With r²SCAN, we obtain for CuZrMg2 [P4/mmm, #123] a compression modulus of 70 GPa.
Calculations on Nb12TlTe16 [Cm, #8] with r²SCAN+rVV10 yield a compression modulus of 69 GPa.
With r²SCAN, we obtain for Cd3HgO4 [Pmn21, #31] a compression modulus of 94 GPa.
Calculations on Mg3Rh3Bi [R-3m] with r²SCAN yield a compression modulus of 112 GPa.
Calculations on Ta2BeB [P21/m] with r²SCAN yield a compression modulus of 247 GPa.
Calculations on Gd2Rh2Pb [Cmmm] with r²SCAN+rVV10 yield a compression modulus of 92 GPa.
With r²SCAN, we obtain for Ru6Ta7B8 [P6/m, #175] a compression modulus of 310 GPa.
Calculations on TaLi4O5 [I4/m, #87] with r²SCAN yield a compression modulus of 92 GPa.
Calculations on In5PdY [P4/mmm, #123] with r²SCAN yield a compression modulus of 71 GPa.
With r²SCAN, we obtain for Co3Si2 [P-3m1] a compression modulus of 222 GPa.
Calculations on Ga2V3O8 [P63mc] with r²SCAN yield a compression modulus of 193 GPa.
With r²SCAN+rVV10, we obtain for Ga2MgGeN4 [Pmn21, #31] a compression modulus of 183 GPa.
With r²SCAN+U, we obtain for Ti6Sr2O13 [C2/m, #12] a compression modulus of 134 GPa.
Calculations on PtGd3 [Pnma, #62] with r²SCAN yield a compression modulus of 53 GPa.
With r²SCAN, we obtain for MgSrH4 [Cmc21, #36] a compression modulus of 41 GPa.
Calculations on Zn3MgTe4 [P-4m2, #115] with r²SCAN+rVV10 yield a compression modulus of 48 GPa.